Computed values

Within r²SCAN+rVV10, IrTaTe₄ [Cm] is found to have a reflectance (450 nm) of 40 %, a reflectance (550 nm) of 38 %, a reflectance (633 nm) of 42 % and a reflectance (650 nm) of 41 %.

Within DFT-r2SCAN, Y4AgZn3 [P4/mmm] is found to have a mean Bader charge (Y) of 1.51 e, a mean Bader charge (Ag) of -1.58 e and a mean Bader charge (Zn) of -1.49 e.

Within DFT-r2SCAN, HgRb₄F₆ [R3̄c] is found to have a field gradient Vzz (F) of 6.46 ×10²¹ V/m² and a field gradient's asymmetry (F) of 0.11.

Within DFT-r2SCAN, ZnPdRhMn [F4̄3m] is found to have a bulk modulus of 168 GPa.

ZrTi2AgC [P4/mmm] was studied in DFT-r2SCAN, where its volume equals 16.0 Å³ per atom.

Within r²SCAN+U, PuTl₂Cl₆ [P2₁/c] is found to have a sizes of spin moments (with spin-orbit coupling, Pu) of 3.68 μB and a net spin moment (with spin-orbit coupling) of 3.86 μB per formula unit.

C23H14O [P-1] was studied in r²SCAN+rVV10, where its electrons per atom (filled shells, C 2p) equals 2.8, its band centre from the valence band top (filled shells, C 2p) equals -5.13 eV, its electrons per atom (filled shells, H 1s) equals 0.7, its band centre from the valence band top (filled shells, H 1s) equals -6.24 eV, its electrons per atom (filled shells, O 2p) equals 4.6 and its band centre from the valence band top (filled shells, O 2p) equals -3.83 eV.

Within DFT-HSE06, Cs2AlP3O10 [P21/c] is found to have a calculated least direct gap of 6.58 eV and a calculated band gap with spin-orbit coupling of 6.54 eV.

Within r²SCAN+rVV10, KNbOBr2Cl2 [C2] is found to have a field gradient Vzz (Br) of 19.7 ×10²¹ V/m², a field gradient's asymmetry (Br) of 0.35, a quadrupole coupling size (Br) of 147 MHz, a highest NQR line (Br) of 75.0 MHz, a field gradient Vzz (Cl) of 8.14 ×10²¹ V/m² and a field gradient's asymmetry (Cl) of 0.45.

Ag₂BaGeSe₂S₂ [C2] was studied in r²SCAN+rVV10, where its elastic constant (C46) equals -4.1 GPa.

Within DFT-r2SCAN, La5Sn2Sb [I4/mcm] is found to have a calculated band gap of 0.00 eV.

PbRbSbBr₆ [P312] was studied in r²SCAN+rVV10, where its electron density of states mass equals 0.71 m_e, its effective density of conduction states at 300 K equals 1.5e+19 per cm³, its distance to the next conduction band equals 0.37 eV, its hole mass equals 4.6 m_e, its hole density of states mass equals 5.0 m_e and its effective density of valence states at 300 K equals 2.8e+20 per cm³.

Within r²SCAN+rVV10, CuLaTeS [R3̄m] is found to have a quadrupole coupling size (Cu) of 1.13 MHz, a highest NQR line (Cu) of 0.565 MHz, a field gradient Vzz (Te) of -10.8 ×10²¹ V/m², a field gradient's asymmetry (Te) of 0.00 and a field gradient Vzz (S) of 0.00 ×10²¹ V/m².

Within DFT-r2SCAN, SnInY [Cmcm] is found to have a mean Bader basin volume (Y) of 17.4 Å³, a mean Bader basin volume (In) of 28.1 Å³ and a mean Bader basin volume (Sn) of 32.7 Å³.

Within DFT-r2SCAN, BiRh₆Mg₅ [Cmmm] is found to have a unscreened plasma energy of free electrons of 5.13 eV, a least unscreened plasma energy over polarisations of 5.06 eV, a lowest plasmon of 16.70 eV, a plasmonic quality −ε1/ε2 at 633 nm of 0.23, a sunlight absorbed by an opaque piece of 40 % and a daylight through a 10 nm film of 28 %.

Within DFT-r2SCAN, Ca2Au2Ge [C2/c] is found to have a plasma frequency of 2.52 eV, a rms Fermi velocity of 4.51 ×10⁵ m/s, a resistivity times mean free path of 38.5 ×10⁻¹⁶ Ω m², a lowest plasma frequency of 2.16 eV, a highest plasma frequency of 3.09 eV and a resistivity times mean free path along best axis of 30.6 ×10⁻¹⁶ Ω m².

Within DFT-r2SCAN, Cu₃AgS₃ [R3̄] is found to have a field gradient Vzz (S) of -3.21 ×10²¹ V/m², a field gradient's asymmetry (S) of 0.40, a quadrupole coupling size (S) of 5.39 MHz and a highest NQR line (S) of 2.77 MHz.

PdN₂F₃ [C2/m] was studied in r²SCAN+rVV10, where its largest spin moment within a sphere equals 0.46 μB.

CaTiS3 [Pnma] was studied in r²SCAN shifted to the HSE06 gap, where its calculated onset above band gap equals 0.08 eV, its onset of direct absorption at 10 per μm equals 1.42 eV, its direct absorption at 589 nm equals 38 per μm and its efficiency of an ideal solar cell 0.5 μm thick by direct absorption equals 29.8 %.

AgCu2Se3 [Cc] was studied in DFT-r2SCAN, where its nearest neighbours (Cu–Se) equals 2.33 Å and its nearest neighbours (Ag–Se) equals 2.57 Å.

K₂CdSbS₄H [P1̄] was studied in r²SCAN+rVV10 shifted to the HSE06 gap, where its refractive index at 589 nm (nearly perpendicular to the ac plane) equals 2.13, its refractive index at 589 nm (at 6° from a) equals 2.25 and its refractive index at 589 nm (at 6° from c) equals 2.31.

BaP₂ [P2₁/c] was studied in r²SCAN+SOC, where its valence spin splitting equals 0.00 meV, its valence spin splitting coefficient α equals 0.00 eV Å, its conduction spin splitting equals 0.00 meV and its conduction spin splitting coefficient α equals 0.00 eV Å.

GaRu₂Sb [Fm3̄m] was studied in DFT-r2SCAN, where its elastic constant (C11) equals 373 GPa, its elastic constant (C12) equals 127 GPa and its elastic constant (C44) equals 51.8 GPa.

Within DFT-r2SCAN, Ta2AuZn [Cmm2] is found to have a width of hyperbolic range of 0.00 eV and a mean interband ε2 from 800 to 2500 nm of 43.

Sn₃Sr₂ [P4/mbm] was studied in DFT-r2SCAN, where its electrons per atom (filled shells, Sn 5s) equals 1.6, its band centre from the Fermi level (filled shells, Sn 5s) equals -6.95 eV, its electrons per atom (filled shells, Sn 5p) equals 3.2 and its band centre from the Fermi level (filled shells, Sn 5p) equals -1.95 eV.

C₅H₃BrN₂S [P2₁/c] was studied in r²SCAN+rVV10, where its energy above hull equals 327 meV/atom, its cohesive energy equals 4.88 eV/atom and its density equals 2.23 g/cm³.

Nb12IrIn3 [Pmmm] was studied in DFT-r2SCAN, where its energy of formation equals -0.17 eV per atom.

Within r²SCAN+rVV10, defect chalcopyrite Al₂ZnTe₄ is found to have a bulk modulus of 37 GPa.

Within r²SCAN+U+rVV10, N₂H₈VOF₄ [Pna2₁] is found to have an electron mass (along c) of 5.1 m_e and an electron mass (along a) of 43 m_e.

C16H8Cl2N2O2S2 [P-1] was studied in r²SCAN+rVV10, where its energy of formation equals -0.12 eV per atom.

Within r²SCAN+rVV10, C₁₄H₁₈N₁₂NiO₈ [P1̄] is found to have a magnetisation of 0.046 T.

Within DFT-r2SCAN, Cu2Mg11O13 [C2/m] is found to have a mean Bader charge (Cu) of 1.12 e, a mean Bader charge (Mg) of 1.74 e and a mean Bader charge (O) of -1.65 e.